Computed values

[optB86b-vdW on r²SCAN geometries] TiSi in #62, dissolved Pt, chemical-potential range limited by precipitation of the pure elements or by vacancies forming spontaneously, without other compounds as competing phases (remark: the same calculation in r2SCAN missed its lab check; this route is in doubt): Ti-rich equilibrium activation enthalpy of diffusion via V_Si, with its most stable site as the zero of energy = 3.96 eV, equilibrium activation energy for diffusion by the Si vacancy mechanism, relative to its most stable site (Si-rich limit) = 5.64 eV